Compound; Space group; Theory; Refractive index; Δn
triclinic Na4MgFe3(PO4)4; No. 2; HSE06, on the structure from r2SCAN+U, of the electrons alone, at long wavelengths; 1.666; 0.026
monoclinic MnVO4; No. 12; HSE06, on the structure from r2SCAN+U, of the electrons alone, at long wavelengths; 2.243; 0.334
orthorhombic Cs2Er2WO4(AsO4)2; No. 19; PBE0, of the electrons alone, at long wavelengths; 1.662; 0.004
Ta2Mo2O11; P-1; HSEsol, of the electrons alone, at long wavelengths; 2.142; 0.193
AgTi6Nb3O20; C2; HSE06, of the electrons alone, at long wavelengths; 2.266; 0.130
triclinic Cs11BaYZr5As12; No. 1; r2SCAN, of the electrons alone, at long wavelengths; 2.452; 0.765
Ruddlesden-Popper strontium orthotitanate; No. 139; HSE06, of the electrons alone, at long wavelengths; 2.051; 0.030
Na6Cu3Ti2SnO12; C2/m; HSE06, on the structure from r2SCAN, of the electrons alone, at long wavelengths; 1.965; 0.402